{"formula": "Pt(CH3)3Cp adsorbed on Si-terminated PtSi(011) (axes b < a < c)", "xc": "detailed balance with unit sticking on optB88-vdW//rev-vdW-DF2", "remark": "the same calculation in rev-vdW-DF2 missed its lab check on binding energies", "log10 of the desorption rate constant in s⁻¹ (200 °C)": 8.8, "log10 of the desorption rate constant in s⁻¹ (300 °C)": 10.3, "log10 of the desorption rate constant in s⁻¹ (400 °C)": 11.3}
{"formula": "isolated neutral Mg–Ca atom pair", "case": "lowest electronic state found, relative to the separate atoms", "xc": "scalar-relativistic CCSD(T)", "remark": "not checked against measurements", "interaction energy (0.9 Å apart) [eV]": 104.8, "interaction energy (1 Å apart) [eV]": 75.06, "interaction energy (1.1 Å apart) [eV]": 53.08, "interaction energy (1.2 Å apart) [eV]": 37.17, "interaction energy (1.3 Å apart) [eV]": 26.20, "interaction energy (2 Å apart) [eV]": 4.934}
{"formula": "single ruthenium atom on the (100) face of silver", "xc": "r2SCAN+rVV10", "remark": "this method missed its lab check on barriers", "hopping diffusion barrier in the easiest direction [eV]": 0.761, "barrier for exchange with a surface atom [eV]": 0.508}
{"formula": "amorphous In-Ga mixed oxide with a molar In-to-Ga ratio of 3:1", "case": "O atom (bonded to 4 In; 2.99 Å from the defect) at an O vacancy (charge 0; the missing O was bonded to 3 In; nearest metals In at 1.7 Å, In at 2.0 Å, In at 2.1 Å, In at 3.7 Å and In at 3.7 Å)", "xc": "DFT-r2SCAN", "remark": "not checked against measurements; a learned potential made the glass; the structure isn't a minimum in HSE06; it may ionize in a larger cell; with the core hole its sign may differ", "initial-state O 1s binding-energy shift (relative to its element's mean in the defect-free film) [eV]": 0.15, "initial-state O 1s binding-energy shift (relative to the same atom without the defect) [eV]": 0.23}
{"formula": "the gas-phase reaction CHCNH2 → CHCNH + H", "xc": "r2SCAN+rVV10//PBE0-D3(BJ)", "reaction enthalpy at 298 K [kJ/mol]": 326.5}
{"formula": "[Cu(C3H4N2)(H2O)4]²⁺(aq) + C3H4N2(aq) ⇌ [Cu(C3H4N2)2(H2O)3]²⁺(aq) + H2O", "case": "ligand, in any protonation state: imidazole", "xc": "ωB97M-V/SMD//B3LYP-D4 with 12 explicit outer waters", "remark": "this method missed its lab check; the method's mean absolute error on like measurements is 1.8 log units", "log10 of the binding constant at 25 °C": 4.9, "standard Gibbs energy of reaction at 25 °C [kJ/mol]": -28.2}
{"formula": "Pca2_1 HfO2:Si with 6.25% Si on the cation sublattice and 1.56% uncompensated O vacancies on the O sublattice", "case": "stress-free, one quasi-random Hf30Si2O63 cell, uniform polarization reversal through the tetragonal structure", "xc": "DFT-r2SCAN", "remark": "not checked against measurements; the tetragonal structure is distorted", "switching barrier [meV per formula unit]": 47.9, "energy of the reversed state relative to the start, with the dopants left in place [meV per formula unit]": 18.3, "spontaneous polarization (half the charge switched along c) [μC/cm²]": 42.1}
{"formula": "trilayer slab of one MoS2 layer beneath two WS2 layers with atomic planes in the sequence AbA CaC AcA from bottom to top", "case": "sites lettered from the bottom, anions in capitals, strained to a common lattice", "xc": "rev-vdW-DF2 with spin-orbit coupling", "remark": "not checked against measurements", "share of the conduction band minimum on layer 2 from the bottom [%]": 48, "share of the conduction band minimum on layer 3 from the bottom [%]": 10}
{"formula": "amorphous InGaZnO4", "case": "Ga atom (bonded to 4 O; 2.60 Å from the defect) at an O vacancy (charge 0; the missing O was bonded to 1 In, 1 Ga and 1 Zn; nearest metals Zn at 1.6 Å, Ga at 1.9 Å, In at 1.9 Å, Ga at 2.6 Å and Ga at 3.0 Å)", "xc": "LAK on r2SCAN geometries", "remark": "such values missed their lab check; a learned potential made the glass; the sign means little, as η is near 1", "quadrupole coupling C_Q of ⁷¹Ga [MHz]": -16.7}
{"formula": "bare Si(001)-(2×1) surface, biaxial strain −1.5%", "case": "reaction P (adatom) + Si (top layer) → P (top layer) + Si (adatom) (an adatom's exchange into the top layer), 2.29 nm² cell", "xc": "transition-state theory on r2SCAN+rVV10", "remark": "not checked against measurements", "log10 of the rate constant of crossing the barrier in s⁻¹ (400 °C)": 4.8, "log10 of the rate constant of crossing the barrier in s⁻¹ (600 °C)": 6.7, "log10 of the rate constant of crossing the barrier in s⁻¹ (800 °C)": 7.9, "log10 of the rate constant of crossing the barrier in s⁻¹ (1000 °C)": 8.7}
{"formula": "zinc-blende GeSi", "sg": "F-43m", "case": "Ru on Si's site, ordered model, neutral, 1e20 defects/cm³", "xc": "PBEsol (partly with r2SCAN force constants) + T-matrix and Boltzmann transport", "remark": "the same calculation in r2SCAN missed its lab check; from a small supercell, whose images affect the defect strongly; the real, disordered material conducts heat much less well", "mean phonon-defect scattering rate from the mass change alone (0.5 THz) [ns⁻¹]": 0.013, "mean phonon-defect scattering rate from the mass change alone (1 THz) [ns⁻¹]": 0.25, "mean phonon-defect scattering rate from the mass change alone (1.5 THz) [ns⁻¹]": 2.1, "mean phonon-defect scattering rate from the mass change alone (2 THz) [ns⁻¹]": 23, "mean phonon-defect scattering rate from the mass change alone (3 THz) [ns⁻¹]": 26, "mean phonon-defect scattering rate from the mass change alone (4 THz) [ns⁻¹]": 19}
{"formula": "flat, adsorbate-free fcc Rh(331) surface", "case": "primitive surface cell", "xc": "DFT-r2SCAN", "remark": "not checked against measurements", "fraction of electrons reflected into another band": 0.41}
{"formula": "baddeleyite-type hafnia", "case": "P_{Hf}, charge -1, C1 symmetry, atom: the defect's P, with 3 O as neighbours", "xc": "DFT-r2SCAN", "single-atom (Einstein) wavenumber (stiffest axis, with all other atoms held) [cm-1]": 518, "single-atom (Einstein) wavenumber (middle axis, with all other atoms held) [cm-1]": 492, "single-atom (Einstein) wavenumber (softest axis, with all other atoms held) [cm-1]": 439}
{"formula": "α-cristobalite SiO2(101) surface with 4.9 Si-CH3 groups per nm²", "case": "O atom (in O3; bonded to O, and to C of the surface) of reacted O3 (turned into CH3O3 (with CH3 from the slab, on Si)), coverage 0.61 per nm²", "xc": "HSE06 ΔSCF on r2SCAN+rVV10 geometries", "remark": "its lab check passed, but had no case like this; other products may be lower; less sure, as electrons probably drifted into a level that the hole pulls down", "core-level O 1s binding energy (from the vacuum level of the adsorbate-free surface, calibrated to one measured line) [eV]": 539.10, "core-level O 1s binding-energy shift (relative to the substrate's own line) [eV]": 2.36}
{"formula": "gaseous B(SiCl3)Cl2", "case": "name: dichloro(trichlorosilyl)borane", "xc": "PBE0-D3(BJ)//ωB97X-D3(BJ)", "remark": "not checked against measurements", "vertical ionization energy [eV]": 10.43, "adiabatic ionization energy [eV]": 9.72, "vertical electron affinity [eV]": 1.19, "adiabatic electron affinity [eV]": 1.69, "anion vertical detachment energy [eV]": 2.17}
{"formula": "HF on clean tetragonal SrTiO3(001) with an outermost TiO2 layer", "case": "coverage 0.83 per nm², reacted: split into F (on Ti) and H (on O), 1 F-H bond opened", "xc": "ωB97M-V//r2SCAN+rVV10", "remark": "not checked against measurements; the real surface's reconstruction is left out; other products may be lower", "reactive adsorption energy from the gas (negative if exothermic) [eV]": -2.05}
{"formula": "3C-silicon carbide", "case": "Zr_{C}, charge +2, Zr relaxed off the site, like an interstitial beside a vacancy, no free-carrier scattering, 1e20 defects/cm³", "xc": "r2SCAN + T-matrix and Boltzmann transport", "remark": "this method missed its lab check on dopants that give free carriers; may not be converged in the phonon mesh", "lattice thermal conductivity at 300 K (with only the defect's mass change) [W/(m K)]": 215}
{"formula": "the gas-phase ion-pair formation e⁻ + PtMe2(cod) → PtMe(cod)⁺ + CH3⁻ + e⁻", "case": "cod: 1,5-cyclooctadiene", "xc": "PBE0-D3(BJ)//ωB97X-D3(BJ)", "remark": "not checked against measurements", "thermochemical threshold energy at 0 K [eV]": 8.91}
{"formula": "one chromium adatom on unsupported graphene with a 555–777 reconstructed divacancy", "case": "where it lands", "xc": "r2SCAN+rVV10", "Bader charge of Cr [e]": 0.98, "Hirshfeld moment of Cr [μB]": 4.22, "net spin moment [μB]": 4, "shortest Cr-C distance [Å]": 2.26}
{"formula": "wurtzite GaN with Zn on 8.33% of the cation sites and Si on 8.33% of the cation sites", "case": "stress-free, one quasi-random Ga40Zn4Si4N48 cell, single domain", "xc": "DFT-PBEsol", "remark": "not checked against measurements", "piezoelectric constant e33 [C/m²]": 0.71, "piezoelectric constant e31 [C/m²]": -0.44, "piezoelectric constant e15 [C/m²]": -0.28, "piezoelectric constant e31,f of a clamped film [C/m²]": -0.62}
{"formula": "surface-bound C2H4 on silicon-terminated CoSi2(111)", "xc": "RPBE//rev-vdW-DF2", "remark": "the same calculation in rev-vdW-DF2 missed its lab check", "adsorption energy (negative if bound) [eV]": -0.10, "formation energy (against CH4(g) and H2(g)) [eV]": 2.32}
{"formula": "zinc-blende boron phosphide", "case": "Mg_{B}, charge -1, no free-carrier scattering, 1e20 defects/cm³", "xc": "HSE06 (partly with r2SCAN force constants) + T-matrix and Boltzmann transport", "remark": "the same calculation in r2SCAN missed its lab check on dopants that give free carriers", "mean phonon-defect scattering rate (1.5 THz) [ns⁻¹]": 0.15, "mean phonon-defect scattering rate (2 THz) [ns⁻¹]": 0.53, "mean phonon-defect scattering rate (3 THz) [ns⁻¹]": 4.1, "mean phonon-defect scattering rate (4 THz) [ns⁻¹]": 170, "mean phonon-defect scattering rate (6 THz) [ns⁻¹]": 96, "mean phonon-defect scattering rate (8 THz) [ns⁻¹]": 160}
{"formula": "bare Ru(0001) surface", "case": "reaction [C5H7O2]* + Ru(chd)(CO)3 → [C5H7O2]Ru(chd)(CO)2* + CO (Ru(chd)(CO)3 = tricarbonyl(1,3-cyclohexadiene)ruthenium) at a full inhibitor layer of acetylacetone (enol) (bound by Hacac → C5H7O2* + ½ H2; 2.5 per nm²), 1.57 nm² cell", "xc": "optB88-vdW//r2SCAN+rVV10", "remark": "not checked against measurements", "reaction energy (from the separated reactants to the adsorbed products) [eV]": 0.40, "reaction energy (from the separated reactants to the separated products) [eV]": 0.66}
{"formula": "surface-bound SiO on silicon-terminated Mo5Si3(110)", "xc": "detailed balance with unit sticking on r2SCAN+rVV10//rev-vdW-DF2", "remark": "the same calculation in rev-vdW-DF2 missed its lab check on binding energies", "log10 of the desorption rate constant in s⁻¹ (200 °C)": -10.6, "log10 of the desorption rate constant in s⁻¹ (300 °C)": -5.9, "log10 of the desorption rate constant in s⁻¹ (400 °C)": -2.6}
{"formula": "isolated neutral He–Rh atom pair", "case": "lowest electronic state found, spin-unrestricted", "xc": "scalar-relativistic r2SCAN", "net number of unpaired spins (0.3 Å apart)": 1, "net number of unpaired spins (0.35 Å apart)": 1, "net number of unpaired spins (0.4 Å apart)": 1, "net number of unpaired spins (0.45 Å apart)": 1, "net number of unpaired spins (0.5 Å apart)": 1, "net number of unpaired spins (0.6 Å apart)": 1}
{"formula": "β-ZrF4 (100) facet", "case": "reaction ZrBr2* + 2 F* → Zr vacancy + ZrF2Br2(g) at a top Zr atom (originally bonded to 6 F), 1.54 nm² cell", "xc": "r2SCAN+rVV10", "remark": "not checked against measurements; a state may be metastable", "desorption energy of the etch product [eV]": 3.22}
{"formula": "Nb4O5", "sg": "P42/nmc", "xc": "r2SCAN+rVV10//rev-vdW-DF2", "remark": "open d shells are described poorly without a U; only collinear orders in a small cell were searched", "net magnetic moment per formula unit [μB]": 0.00, "largest atomic moment [μB]": 0.30}
{"formula": "amorphous Si3N4 bearing 4.3 NH2 groups and 4.3 NH groups per square nanometer", "case": "O atom (in CO2; bonded to C; accepting 2 H bonds from N) of reacted CO2 (turned into CH2NO2 (with NH2 from the slab, on Si)), coverage 0.86 per nm²", "xc": "PBEsol ΔSCF on r2SCAN+rVV10 geometries", "remark": "not checked against measurements; one small patch, and a learned potential made the glass; the surface is metastable, as it has a lower form; other products may be lower", "core-level O 1s binding-energy shift (relative to O bonded to C in gaseous CO2) [eV]": -5.16}
{"formula": "boron–fluorine bond rupture by water in [BF3–F]⁻(aq)", "case": "3 further explicit waters, in pure water, direct path with no adduct", "xc": "ωB97M-V/C-PCM//B3LYP-D4", "remark": "this method missed its lab check", "Gibbs energy barrier at 25 °C (largest rise from the reactants or any minimum reached first) [kJ/mol]": 145.9, "log10 of the Eyring rate per bond in s⁻¹ (25 °C, in pure water)": -12.8}
{"formula": "isolated neutral S–Br atom pair", "case": "lowest electronic state found, head-on collision, by centre-of-mass energy", "xc": "scalar-relativistic LDA", "remark": "not checked against measurements", "distance of closest approach (at 1000 eV) [Å]": 0.518, "distance of closest approach (at 3000 eV) [Å]": 0.3425}
{"formula": "polar orthorhombic HfO2 (space group 29) with cation-site Ga at 18.8% and compensating O vacancies on 4.69% of the O sublattice", "case": "stress-free, one quasi-random Hf26Ga6O61 cell", "xc": "r2SCAN+rVV10", "volume per cation site [Å³]": 32.68, "mean polar displacement of the anions from their fluorite sites [Å]": 0.205}
{"formula": "polar orthorhombic (Pca21) Hf0.5Zr0.5O2 with Te on 12.5% of the cation sites", "case": "stress-free, one quasi-random Hf14Zr14Te4O64 cell", "xc": "r2SCAN+rVV10", "remark": "not checked against measurements", "lattice constant a [Å]": 5.307, "lattice constant b [Å]": 5.069, "lattice constant c [Å]": 5.077}